First-principles data

(110) nickel molybdate surface (space group Cmcm, No. 63), 14.1 Å thick film by HISS => electron affinity 3.0 eV
BaPd$_{5}$Au$_{7}$ (space group C2, No. 5), neutral gold vacancy defect (next to 7 Au, 1 Ba and 6 Pd), periodic cell with 26 atoms by r2SCAN+SOC => density of states within about 0.4 eV of the Fermi level 0.504 states/eV per atom
Y$_{4}$Zn$_{3}$Ga (space group R$\bar{3}$m, No. 166), neutral zinc vacancy defect (14-fold site), periodic cell with 32 atoms by r2SCAN meta-GGA => density of states within about 0.4 eV of the Fermi level 0.707 states/eV per atom
TaNbW4Mo2 (space group P-4m2) by HSE06 hybrid DFT => density of states within about 0.4 eV of the Fermi level 0.345 states/eV per atom, shear modulus (Hill average) 125.3 GPa, Young's modulus (Hill average) 328.1 GPa, elastic constant C11 440.8 GPa, elastic constant C12 235.4 GPa, elastic constant C13 181.1 GPa